With PBEsol ΔSCF on HSE06+D3(BJ) geometries, we obtain for a Mo atom (bonded to 5 S at 2.36 to 2.37 Å; 2.4 Å from the defect's centre; 2.9 Å into the monolayer MoS2 from the other interface) at an S vacancy (charge +1; spin moment 1 μB; 1.5 Å into the monolayer MoS2 from the interface) in a stack of 1L MoS$_{2}$ covered by amorphous SiO$_{2}$ (remark: atoms' shifts narrowly missed their lab check; one small model of the interface; includes a wider rearrangement of the stack; atoms move off their sites) a Mo 3d binding-energy shift excluding final-state screening, vs. the same atom with no defect of 0.37 eV.